Q: What does PET-OMat-S (machine-learned potential) give for RbCN (Pmmn) (remark: without LO-TO splitting)?
A: The highest optical phonon frequency at Γ is 2116 cm⁻¹.

Task: estimate the PBEsol result for Li3SbS4 (P-43m, #215) (-0.5% (001) biaxial strain) (remark: without LO-TO splitting).
Answer: highest optical phonon frequency at Γ 405 cm⁻¹